DFT results

crystal, case, method, remark, result
low-density amorphous structure of InGaZnO4 at 5.24 grams per cubic centimetre, "Zn atom (bonded to 4 O; 3.54 Å from the defect) at interstitial H (charge +1; as a hydroxyl; nearest metals Ga at 2.3 Å, Zn at 2.6 Å, Zn at 2.8 Å, Ga at 3.3 Å and In at 3.5 Å)", DFT (r2SCAN), such values missed their lab check; a learned potential made the glass, quadrupole coupling C_Q of ⁶⁷Zn -17.1 MHz; field-gradient asymmetry η 0.22
amorphous 1:3:6 indium-gallium-zinc oxide, "Zn atom (bonded to 4 O; 3.44 Å from the defect) at an O vacancy (charge 0; the missing O was bonded to 1 Ga and 3 Zn; nearest metals Ga at 1.6 Å, Zn at 1.6 Å, Zn at 1.9 Å, Zn at 2.5 Å and Zn at 3.3 Å)", LAK on r2SCAN geometries, such values missed their lab check; a learned potential made the glass, quadrupole coupling C_Q of ⁶⁷Zn 48.7 MHz
non-crystalline In-Zn oxide of metal composition In:Zn = 1:3, "Zn atom (bonded to 4 O; 2.59 Å from the defect) at interstitial H (charge -1; as H on metal; nearest metals Zn at 1.7 Å, In at 1.9 Å, Zn at 2.6 Å, Zn at 2.8 Å and Zn at 3.2 Å)", DFT (r2SCAN), such values missed their lab check; a learned potential made the glass; usually not the lowest form at this charge, quadrupole coupling C_Q of ⁶⁷Zn 18.5 MHz; field-gradient asymmetry η 0.32